Simulation summary

Formula; Case; Functional; Remark; Transition-state level, with the zero of energy at the separated reactants [eV]; Activation energy E_a referenced to the adsorbed state [eV]; E_TS(inhibited) − E_TS(uninhibited), each at its best site [eV]
a-Al₂O₃ (7.2 OH/nm²); "reaction O-H* + WF6 → O-WF5* + HF at a full inhibitor layer of acetic acid (bound by AcOH + OH* → C2H3O2* + H2O; 5.4 per nm²), 1.11 nm² surface unit cell"; HSE06-D3(BJ)//r²SCAN+rVV10; "not checked against measurements; an unconfirmed saddle; one patch of a glass that a learned potential made; the reference layer relaxed to a lower form; the slab has a lower form"; 2.30; 2.76; 3.00